formula  space group  system  theory  remark  result  expt.
Rb2OsO2F4  C2/m  applied [010]–[100] shear of +2.25%  DFT (PBEsol)  -  energy relative to the unstrained structure 0.385 meV per atom; stress in shear 0.334 GPa  -
MgLaAgSi2  I-4m2  -  DFT (PBEsol)  -  lowest zone-centre optic mode frequency (negative when imaginary) 96.11 cm⁻¹; e-ph resistivity at 300 K (I ∥ ab) 43.88 μΩ-cm; c-axis resistivity due to electron-phonon scattering at 300 K 27.89 μΩ-cm; λ_e-ph 0.445; electronic mean free path at T = 300 K 5.658 nm  -
TaWTi  Amm2  -  SevenNet-0 (machine-learned potential)  -  E_form -0.17 eV per atom  -
SrSbPO6  P312  -  DFT (PBEsol)  -  G_Hill 59.47 GPa; VRH Young's modulus 153.2 GPa; C11 280.7 GPa; C12 124.9 GPa; C13 57.18 GPa  -
MgCd5Se4Te2  P3m1  -  HSE06 hybrid DFT  -  theoretical bandgap energy 1.09 eV  -
La2Ni2Sn  Immm  -  HSE06 hybrid DFT  -  atomic volume 22.2 Å³ per atom  -
PdPtTe10  P-1  -  r2SCAN meta-GGA  -  average distance d_avg from Pd to the 6 nearest atoms 2.776 Å  -
TaZnGe2  P4/mmm  -  r2SCAN meta-GGA  -  atomic volume 16.4 Å³ per atom  -
PtAu2  C2/m  [100] axis strained uniaxially by +2.4%  DFT (PBEsol)  -  DOS within ~0.2 eV of E_F 0.485 states/eV per atom; uniaxial stress σ (positive in tension) 1.786 GPa  -
Mo6B2Ge  P312  -  DFT (PBEsol)  -  DOS within ~0.4 eV of E_F 0.601 states/eV per atom; G_Hill 68.78 GPa; VRH Young's modulus 182.9 GPa; Γ-point frequency of the computational cell's topmost phonon branch 665.9 cm⁻¹; energy of mixing ΔE_mix (reference states: Mo2Ge and Mo2B, both in space group P-31m) 177.2 meV per atom; Poisson's ratio (Voigt–Reuss–Hill average) 0.330  -
Hg5STe4  R3m  -  Stillinger-Weber (force field)  -  atomic volume 31.7 Å³ per atom  -
ZrPdNiSn  F-43m  -  HSE06 hybrid DFT  -  theoretical bandgap energy 0.00 eV  -
MnFe3  Pm-3n  -  r2SCAN meta-GGA  -  atomic volume 12.5 Å³ per atom  -
CaO2  Cmcm  -  r2SCAN meta-GGA  -  density 2.837 g/cm3; average nearest-neighbour interatomic distance 1.799 Å; unit-cell parameter a 4.463 Å; unit-cell edge length b 8.268 Å; c-axis length 4.572 Å; minimum distance from Ca to any other atom 2.375 Å  CaO2 (I4/mmm): density = 3.23 g/cm³
CsRb2P  Fm-3m  -  DFT (PBEsol)  -  average electron effective mass 0.16 m0  -
Rb2LiInBr2Cl4  P-1  -  r2SCAN meta-GGA  without LO-TO splitting  highest-frequency Γ mode without LO–TO splitting 335 cm⁻¹  -